tetragonal Al2 N4 Si1 Zn1 (space group I-42m, No. 121), temperature: 300 by HSE06 => BTE-calculated κ_latt in the direction of easiest heat flow at room temperature (DFT-HSE06) 72.08 W/(m·K), HSE06-BTE average κ_lat at room temperature with no isotope scattering 74.82 W/(m·K), four-phonon scattering rate normalized to the total rate for heat-carrying phonons at room temperature (BTE at the HSE06 level) 2.3 %, thermal-conductivity-weighted median phonon mean free path at room temperature from HSE06 BTE calculations 303.5 nm, BTE-calculated a-axis lattice thermal conductivity κ_L at room temperature at the HSE06 level 70.41 W/(m·K), b-axis lattice thermal conductivity at room temperature (HSE06, phonon BTE) 70.41 W/(m·K)
trigonal Mo1 O9 Te3 (space group P31c, No. 159) by r2SCAN+rVV10 => ΔE_f -1.42 eV/atom
monoclinic Al1 Ga1 N3 Sc1 (space group Cc, No. 9) by r²SCAN => total (electronic + ionic) dielectric constant 11.2
K5InSe4 (space group P21/m), (001) surface by r2SCAN+rVV10 => surface energy 0.29 J m-2